Simulation summary

r2SCAN-L gives LaYAg2O2 (No. 74) (remark: doubtful: it includes the strain energy of another functional's geometry) an enthalpy of mixing ΔH_mix from the P4/nmm end members LaAgO and YAgO of 6.166 meV atom⁻¹.